{"compound": "AgP3O8", "space_group": "C2/m", "system": "substitutional Pt on the Ag site, 1 out of 4", "method": "vdW-DF-cx", "remark": "doubtful: it includes the strain energy of another functional's geometry", "substitution energy [eV]": 3.1}
{"compound": "InGa2AlSe4", "space_group": "P3m1", "system": "substitutional Zn on the Al site (next to 1 In and 3 Se), 1 out of 6", "method": "HSE06+D3(BJ)", "remark": "doubtful: it includes the strain energy of another functional's geometry", "substitution energy [eV]": 1.0}
{"compound": "Ge7SSe3Te3", "space_group": "Cm", "system": "substitutional Bi on the Ge site (site 2 of 7), 1 out of 28", "method": "WC", "remark": "doubtful: it includes the strain energy of another functional's geometry", "substitution energy [eV]": 0.6}
{"compound": "V4GaSiN2", "space_group": "P-6m2", "system": "substitutional In on the vanadium site (site 1 of 2), 1 out of 16", "method": "SevenNet-l3i5 (machine-learned potential)", "substitution energy [eV]": 3.3}
{"compound": "IrIn6Se2S", "space_group": "P1", "system": "substitutional Br on the Se site (5-fold site), 1 out of 6", "method": "optB88-vdW", "remark": "doubtful: it includes the strain energy of another functional's geometry", "substitution energy [eV]": -0.8}
{"compound": "CaTaPd6", "space_group": "P4/mmm", "system": "substitutional Cu on the Pd site (next to 4 Ca and 8 Pd), 1 out of 24", "method": "r²SCAN+SOC", "remark": "doubtful: it includes the strain energy of another functional's geometry", "substitution energy [eV]": 0.8}
{"compound": "In3N2As", "space_group": "P3m1", "system": "substitutional Ga on the In site (site 1 of 6), 1 out of 18", "method": "DFT (PBEsol)", "substitution energy [eV]": -1.0}
{"compound": "Pd2In3", "space_group": "P-3m1", "system": "Ag substituting for Pd, 1 in 12", "method": "SevenNet-0 (machine-learned potential)", "substitution energy [eV]": 1.1}
{"compound": "In2Ga2PAs3", "space_group": "Pm", "system": "substitutional N on the As site (site 6 of 6), 1 out of 12", "method": "hybrid DFT (HSE06)", "remark": "doubtful: it includes the strain energy of another functional's geometry", "substitution energy [eV]": 2.1}
{"compound": "CaHf2Ir2", "space_group": "I4/mmm", "system": "substitutional Sc on the Hf site, 1 out of 10", "method": "BEEF-vdW", "remark": "doubtful: it includes the strain energy of another functional's geometry", "substitution energy [eV]": 0.0}
{"compound": "Ba2LaRuO6", "space_group": "P-1", "system": "substitutional Sc on the Ba site, 1 out of 6", "method": "DFT (r2SCAN)", "remark": "not the ground state", "substitution energy [eV]": 0.3}
{"compound": "HfNb6MoN8", "space_group": "Pmm2", "system": "substitutional Ta on the Nb site (site 3 of 6), 1 out of 12", "method": "SevenNet-0 (machine-learned potential)", "substitution energy [eV]": -0.4}